First-principles data

MoO2Cl2 adsorbed on the graphite(0001) surface (molecular adsorption, coverage 0.77 nm⁻²) was studied in r²SCAN+rVV10 (remark: not checked against measurements), where its adsorption energy (negative if bound) equals -0.44 eV. O2 adsorbed on Ru(10-15) precovered with 1.2 dmbd per nm² (1.69 nm² cell, dmbd: 2,3-dimethylbutadiene) was studied in RPBE//rev-vdW-DF2 (remark: the same calculation in rev-vdW-DF2 missed its lab check on clean surfaces; an adsorbed state may be short-lived; it may split as it lands), where its adsorption energy (negative if bound) equals -2.26 eV.